Compound & Symmetry & System & Method & Remark & Result \\
\hline
HF-mediated In–N bond scission in the InN model cluster InF2(H2O)-NHIn(OH)2(H2O) in water & - & plus 3 explicit H2O, etchant conc. 1 M, route beginning with attachment of the incoming group to the metal & PBE0-D3(BJ)/SMD//B3LYP-D4 & this method missed its lab check; includes the metal's uptake of water; the metal may hold too few waters; forms with a further bridge, which can be much lower, were left out & Gibbs free energy of the reactant complex relative to the separated reactants at 25 °C -54.2 kJ mol⁻¹; Gibbs energy of activation Δ‡G for TS1 measured from the isolated reactants (formation of the In-F bond, 25 °C) -21.2 kJ mol⁻¹; Gibbs energy with respect to the infinitely separated reactants of the intermediate with the bond intact and a new group other than water coordinated to the metal at 25 °C -66.6 kJ mol⁻¹; Gibbs free energy of TS2 (In–N bond cleavage with 2 H transfers) relative to the separated reactants at 25 °C 3.9 kJ mol⁻¹; relative Gibbs energy of the post-reaction complex (25 °C, separated reactants as zero) -71.7 kJ mol⁻¹ \\
MgO & Fm-3m & Ti on Mg's site next to a vacancy of Mg, charge +2, spin 1, about C2v symmetry, nucleus: O with 5 Mg at 2.13 to 2.24 Å, with the most spin, mean of 2 alike & DD-PBE0 on HSE06 geometries & HSE06, which gave the structure, may spread the hole too far & ¹⁷O A_iso -25.8 MHz; A_dip(¹⁷O) (A∥ = A_iso + 2A_dip) -61.0 MHz; ¹⁷O C_Q -15.5 MHz; atomic spin population (Voronoi partitioning) 0.832 electrons \\
Si(001)-(2×1), bare except at the reaction site & - & reaction SiH2Cl* → SiH2* + Cl* (decomposition of an adsorbed fragment; the group's Cl moves to a surface Si atom that is three or more bonds from its site, and its Si atom bonds to a surface Si atom that is two bonds from its site) at the two atoms of one dimer (Si-SiH2Cl and Si-Cl), 2.36 nm² surface cell & HSE06-D3(BJ)//r2SCAN+rVV10 & r2SCAN+rVV10 missed its lab check on barriers; a state with two lone dangling bonds may have a lower, spin-polarized form; the reference surface relaxed to a lower form & forward activation energy 0.55 eV; activation energy of the reverse reaction 1.05 eV \\
ordered Ga0.875Al0.125As & F-43m & cobalt incorporated on the gallium sublattice (Co_Ga), chemically ordered alloy, 4a site, 4 As neighbors, mean bond length 2.46 Å, elemental reservoirs & DFT-HSE06 & a hybrid suits this metal reservoir poorly; not checked against measurements & ΔH_f (E_F = E_VBM + E_g/2) 0.62 eV; energetically most favorable charge state, Fermi level halfway between VBM and CBM -1 e; formation energy in the 0 charge state with the Fermi level at the valence band maximum 1.17 eV; formation energy in the -1 charge state with the Fermi level at the valence band maximum 1.37 eV \\
baddeleyite-type hafnia & - & strontium–copper defect pair (Sr_Hf–Cu_i), charge +2, spin 1/2, about C1 symmetry, nucleus: Sr with 7 O at 2.28 to 2.53 Å, part of the defect, 2.37 Å from the atom with the most spin & PBEsol on HSE06 geometries & the isotropic part lacks core polarization & ⁸⁷Sr Fermi contact constant a -13.6 MHz; ⁸⁷Sr anisotropic hyperfine coupling b (A∥ = a + 2b) -5.99 MHz \\
amorphous SiO2 with 4.1 F per nm² & - & etch step (*O)2SiF2 + Cl(g) → (*O)SiClF2 + *O• (Cl• breaking the Si-O back bond, from the Si side; once the site has reacted with 1 HF), at a site where one Si atom starts bonded to F at 1.56, F at 1.57, O at 1.60, O at 1.60 Å, 1.45 nm² cell & r2SCAN+rVV10 & this method missed its lab check on barriers; one patch of a glass that a learned potential made; one site of one small amorphous model; semilocal DFT tends to lower or remove radicals' barriers; the surface is metastable, as it has a lower form & E_a from the adsorbed state 1.28 eV; highest overall barrier between any state and a later state on the energy profile 1.28 eV \\
aqueous Zr(OSiH3)2(OH)-OSiH3 & - & before any attack on the bond shown by the dash & B3LYP-D4/C-PCM & - & r(Zr–O_leaving) 1.971 Å \\
thermal ALD of CuAl2 on Al/Cu-terminated θ-CuAl2(101) from [Cu(iPr-amd)]2, then AlH(CH3)2 & - & doses: 10 Pa for 2 s then 100 Pa for 10 s, with 5 s purges, iPr-amd: N,N'-diisopropylacetamidinate & a mean-field microkinetic model on optB88-vdW//rev-vdW-DF2 (worse than guessing on published processes) & this model missed its lab check; growth from the precursor alone may be false; the precursor already loosens a ligand as it lands; the model has no sink for the precursor's carbon, so any that stays limits growth; saturation is unsure, as dense layers rebuild the surface; the cycles deposit an excess of the co-reactant's metal, off the film's composition, with solid Al4C3 favoured; the amount may depend on the film's assumed reach; the co-reactant alone keeps depositing its own metal & net Al gain per ALD cycle at a substrate temperature of 300 °C 280000 atoms/nm²; net Cu gain per ALD cycle at a substrate temperature of 300 °C 22 atoms/nm²; net Al gain per ALD cycle at a substrate temperature of 400 °C 1.9e+06 atoms/nm²; net Cu gain per ALD cycle at a substrate temperature of 400 °C 20 atoms/nm² \\
post-reaction complex of the abstraction WBr5 + SiCl3 → WBr4 + SiBrCl3 in the gas phase & - & on the triplet surface & ωB97M-V//ωB97X-D3(BJ) & not checked against measurements; strong spin-orbit coupling is left out & H(298 K) − ΣH(free reactants, 298 K) -234.6 kJ mol⁻¹ \\
InP(110) at zero adsorbate coverage & - & etch step CH3F(g) → CH3 (on 1 P) + F (on 1 In) (CH3F breaking its C-F bond), 1.47 nm² surface cell & rev-vdW-DF2//r2SCAN+rVV10 & not checked against measurements & adsorption energy of the unreacted molecule (negative = exothermic) -0.36 eV; ΔE_rxn (separated reactants → product) -1.47 eV \\
SiHCl3 adsorbed on the F-precovered (14.5 nm⁻²), Si-terminated (112) surface of tetragonal WSi2 & - & surface cell area 1.24 nm² & rev-vdW-DF2 & the surface itself rearranges; the layer rearranges into a lower form than its reference; the layer has a lower arrangement that the search missed; may include a further rebuilding of the surface & d_max(Cl-Si) within the adsorbate 2.04 Å; d(Si–H) in the adsorbate 1.49 Å \\
bare (110)-oriented RuO2 surface & - & ordered monolayer of the thiol C18H38S (R-SH → RS* + H*, R = octadecyl, H* on a surface anion), surface density 2.55 molecules per nm², 1 in each cell & rev-vdW-DF2 & this kind of calculation missed its lab check; r2SCAN+rVV10's magnetism here may be an artefact; such tilts were far too large; without spin, though the layer may be magnetic & tilt angle of the tails relative to the surface normal 64 ° \\